DFT results

Compound & System & Functional & Remark & Initial-state Ga 1s binding energy relative to the average for gallium in the defect-free film [eV] & Ga 1s BE shift (initial state only, same atom, defective minus pristine) [eV] \\
\hline
a-InGaO (In:Ga = 1:2) & Ga atom (bonded to 5 O; 3.02 Å from the defect) at an O vacancy (charge 0; the missing O was bonded to 3 Ga; nearest metals Ga at 1.5 Å, Ga at 1.5 Å, Ga at 2.4 Å, Ga at 3.0 Å and Ga at 3.0 Å) & r2SCAN & not checked against measurements; a learned potential made the glass; with the core hole its sign may differ & 0.25 & -0.04 \\
amorphous Ga-Zn oxide (Ga:Zn = 1:2) & Ga atom (neighbours O at 1.83, 1.88 and 1.89 Å; H at 1.62 Å; nearest metal Zn at 2.82 Å; 1.62 Å from the defect) at an O vacancy holding one H (charge -1; as H on metal; the missing O was bonded to 1 Ga and 3 Zn; nearest metals Ga at 1.8 Å, Zn at 2.1 Å, Zn at 2.2 Å, Zn at 2.8 Å and Zn at 3.2 Å) & r2SCAN & not checked against measurements; a learned potential made the glass; metals trap two of the electrons, and in HSE06 such forms are almost never as stable as charge +1; without the cell's charged background, about 0.2 eV higher per unit of positive charge; with the core hole its sign may differ & 0.49 & 0.15 \\
amorphous mixed oxide of indium, gallium and zinc in the atomic proportions 10:1:1 & Ga atom (bonded to 4 O; 2.57 Å from the defect) at interstitial H (charge -1; as H on metal; nearest metals In at 1.9 Å, In at 2.1 Å, Ga at 2.3 Å, Ga at 2.6 Å and In at 2.8 Å) & r2SCAN & not checked against measurements; a learned potential made the glass; usually not the lowest form at this charge; without the cell's charged background, about 0.2 eV higher per unit of positive charge; with the core hole its sign may differ & -0.01 & 0.28 \\
amorphous mixed oxide of indium, gallium and zinc in the atomic proportions 1:3:6 & Ga atom (bonded to 4 O; 3.36 Å from the defect) at interstitial H (charge -1; as a hydroxyl; nearest metals Zn at 2.3 Å, Zn at 2.3 Å, Zn at 2.6 Å, Zn at 2.7 Å and In at 2.8 Å) & r2SCAN & not checked against measurements; a learned potential made the glass; metals trap two of the electrons, and in HSE06 such forms are almost never as stable as charge +1; without the cell's charged background, about 0.2 eV higher per unit of positive charge; with the core hole its sign may differ & -0.18 & -0.10 \\
amorphous mixed oxide of indium, gallium and zinc in the atomic proportions 1:1:2 & Ga atom (bonded to 4 O; 3.81 Å from the defect) at interstitial H (charge +1; as a hydroxyl; nearest metals In at 2.7 Å, In at 2.8 Å, Zn at 2.9 Å, Zn at 2.9 Å and Ga at 3.1 Å) & r2SCAN & not checked against measurements; a learned potential made the glass; without the cell's charged background, about 0.2 eV higher per unit of positive charge; with the core hole its sign may differ & 0.06 & -0.07 \\
a-InGaO (In:Ga = 3:1) & Ga atom (bonded to 4 O; to 6 O without the defect; 2.04 Å from the defect) at an O vacancy (charge +2; the missing O was bonded to 2 In and 1 Ga; nearest metals Ga at 2.0 Å, In at 2.5 Å, In at 3.0 Å, In at 3.2 Å and Ga at 3.4 Å) & r2SCAN & not checked against measurements; a learned potential made the glass; includes a lasting rearrangement of the glass; without the cell's charged background, about 0.2 eV higher per unit of positive charge; with the core hole its sign may differ & 0.06 & 0.04 \\
amorphous In-Ga-Zn oxide (In:Ga:Zn = 1:4:1) & Ga atom (bonded to 5 O; to 6 O without the defect; 2.43 Å from the defect) at an O vacancy (charge +2; the missing O was bonded to 3 Ga; nearest metals Ga at 2.4 Å, Ga at 2.7 Å, Ga at 2.9 Å, Ga at 3.3 Å and Ga at 3.5 Å) & r2SCAN & not checked against measurements; a learned potential made the glass; without the cell's charged background, about 0.2 eV higher per unit of positive charge; with the core hole its sign may differ & 0.09 & 0.10 \\
amorphous Ga-Zn oxide (Ga:Zn = 5:1) & Ga atom (neighbours O at 1.83, 1.84, 1.85 and 1.88 Å; nearest metal Ga at 2.96 Å; 2.44 Å from the defect) at interstitial H (charge +1; as a hydroxyl; nearest metals Ga at 2.4 Å, Ga at 2.4 Å, Ga at 2.8 Å, Zn at 2.9 Å and Ga at 3.0 Å) & r2SCAN & not checked against measurements; a learned potential made the glass; without the cell's charged background, about 0.2 eV higher per unit of positive charge; with the core hole its sign may differ & 0.46 & 0.76 \\
a-InGaO (In:Ga = 1:5) & Ga atom (bonded to 4 O; 2.67 Å from the defect) at an O vacancy holding one H (charge +1; as H on metal; the missing O was bonded to 1 In and 2 Ga; nearest metals Ga at 1.7 Å, In at 2.2 Å, Ga at 2.8 Å, Ga at 3.0 Å and Ga at 3.3 Å) & r2SCAN & not checked against measurements; a learned potential made the glass; includes a lasting rearrangement of the glass; without the cell's charged background, about 0.2 eV higher per unit of positive charge; with the core hole its sign may differ & 0.35 & 0.13 \\
amorphous mixed oxide of indium, gallium and zinc in the atomic proportions 1:2:1 & Ga atom (bonded to 5 O; 2.91 Å from the defect) at interstitial H (charge -1; as a hydroxyl; nearest metals Zn at 2.5 Å, Zn at 2.5 Å, Ga at 2.6 Å, Ga at 2.6 Å and Ga at 2.9 Å) & r2SCAN & not checked against measurements; a learned potential made the glass; metals trap two of the electrons, and in HSE06 such forms are almost never as stable as charge +1; includes a lasting rearrangement of the glass; without the cell's charged background, about 0.2 eV higher per unit of positive charge; with the core hole its sign may differ & 0.30 & 0.28 \\
amorphous Ga2O3 & Ga atom (bonded to 6 O; to 4 O without the defect; 3.91 Å from the defect) at an O vacancy (charge +2; the missing O was bonded to 3 Ga; nearest metals Ga at 1.6 Å, Ga at 2.5 Å, Ga at 2.7 Å, Ga at 3.2 Å and Ga at 3.3 Å) & r2SCAN & not checked against measurements; a learned potential made the glass; without the cell's charged background, about 0.2 eV higher per unit of positive charge; with the core hole its sign may differ & 0.10 & 0.19 \\
amorphous mixed oxide of indium, gallium and zinc in the atomic proportions 2:3:1 & Ga atom (bonded to 4 O; 3.00 Å from the defect) at an O vacancy holding one H (charge +1; as H on metal; the missing O was bonded to 1 In, 2 Ga and 1 Zn; nearest metals Ga at 1.8 Å, Zn at 2.2 Å, In at 2.4 Å, Ga at 3.1 Å and Zn at 3.5 Å) & r2SCAN & not checked against measurements; a learned potential made the glass; includes a lasting rearrangement of the glass; without the cell's charged background, about 0.2 eV higher per unit of positive charge; with the core hole its sign may differ & 0.17 & 0.17 \\
amorphous mixed oxide of indium, gallium and zinc in the atomic proportions 4:1:1 & Ga atom (bonded to 4 O; 3.13 Å from the defect) at an O vacancy (charge +2; the missing O was bonded to 2 In and 1 Ga; nearest metals In at 2.0 Å, Ga at 2.1 Å, In at 2.7 Å, Zn at 3.1 Å and Ga at 3.1 Å) & r2SCAN & not checked against measurements; a learned potential made the glass; without the cell's charged background, about 0.2 eV higher per unit of positive charge; with the core hole its sign may differ & 0.45 & 0.16 \\
amorphous Ga-Zn oxide (Ga:Zn = 1:1) & Ga atom (bonded to 4 O; 3.81 Å from the defect) at interstitial H (charge -1; as a hydroxyl; nearest metals Zn at 2.4 Å, Zn at 2.4 Å, Zn at 2.5 Å, Zn at 2.6 Å and Ga at 2.7 Å) & r2SCAN & not checked against measurements; a learned potential made the glass; metals trap two of the electrons; includes a lasting rearrangement of the glass; without the cell's charged background, about 0.2 eV higher per unit of positive charge; with the core hole its sign may differ & 0.40 & 0.02 \\
InGaZnO$_4$ quenched into the amorphous state at 270 K ps⁻¹ & Ga atom (bonded to 4 O; 3.51 Å from the defect) at an O vacancy with one H 2.3 Å away (charge -1; as H on metal; the missing O was bonded to 2 In and 2 Zn; the metals nearest to the vacant site are Zn at 1.6 Å, In at 1.8 Å, Zn at 1.9 Å, In at 2.3 Å and Ga at 3.4 Å) & r2SCAN & not checked against measurements; a learned potential made the glass; it may ionize in a larger cell; metals trap two of the electrons, and in HSE06 such forms are almost never as stable as charge +1; without the cell's charged background, about 0.2 eV higher per unit of positive charge; with the core hole its sign may differ & -0.16 & -0.02 \\
a-GaZnO (Ga:Zn = 2:1) & Ga atom (bonded to 4 O; 2.62 Å from the defect) at interstitial H (charge +1; as a hydroxyl; nearest metals Ga at 2.4 Å, Zn at 2.4 Å, Ga at 2.6 Å, Ga at 3.1 Å and Ga at 3.3 Å) & r2SCAN & not checked against measurements; a learned potential made the glass; without the cell's charged background, about 0.2 eV higher per unit of positive charge; with the core hole its sign may differ & 0.06 & 0.15 \\
amorphous mixed oxide of indium, gallium and zinc in the atomic proportions 3:2:1 & Ga atom (with a share of the trapped electrons; neighbours O at 1.87, 1.91 and 1.98 Å; nearest metal In at 2.68 Å; 1.53 Å from the defect) at an O vacancy (charge 0; the missing O was bonded to 2 In, 1 Ga and 1 Zn; nearest metals Ga at 1.5 Å, In at 2.1 Å, In at 2.6 Å, Zn at 2.9 Å and Zn at 3.0 Å) & r2SCAN & not checked against measurements; a learned potential made the glass; with the core hole its sign may differ & 0.13 & 0.10 \\
amorphous mixed oxide of indium, gallium and zinc in the atomic proportions 1:1:4 & Ga atom (bonded to 4 O; 3.63 Å from the defect) at interstitial H (charge +1; as a hydroxyl; nearest metals Zn at 2.4 Å, In at 2.5 Å, Zn at 2.5 Å, In at 2.6 Å and Zn at 2.7 Å) & r2SCAN & not checked against measurements; a learned potential made the glass; includes a lasting rearrangement of the glass; without the cell's charged background, about 0.2 eV higher per unit of positive charge; with the core hole its sign may differ & -0.19 & -0.14 \\
amorphous mixed oxide of indium, gallium and zinc in the atomic proportions 1:3:2 & Ga atom (bonded to 5 O; to 4 O without the defect; 2.73 Å from the defect) at interstitial H (charge -1; as a hydroxyl; nearest metals Zn at 2.7 Å, Ga at 2.7 Å, Ga at 2.9 Å, In at 2.9 Å and Ga at 3.2 Å) & r2SCAN & not checked against measurements; a learned potential made the glass; metals trap two of the electrons, and in HSE06 such forms are almost never as stable as charge +1; without the cell's charged background, about 0.2 eV higher per unit of positive charge; with the core hole its sign may differ & 0.23 & -0.04 \\
amorphous In-Ga oxide (In:Ga = 2:1) & Ga atom (neighbours O at 1.91, 1.91, 1.91 and 2.12 Å; H at 1.67 Å; nearest metal In at 3.13 Å; 1.67 Å from the defect) at an O vacancy holding two H (charge 0; as two H on metals; the missing O was bonded to 1 In and 2 Ga; nearest metals Ga at 1.9 Å, Ga at 2.0 Å, In at 2.5 Å, In at 3.1 Å and In at 3.3 Å) & r2SCAN & not checked against measurements; a learned potential made the glass; with the core hole its sign may differ & 0.11 & 0.45 \\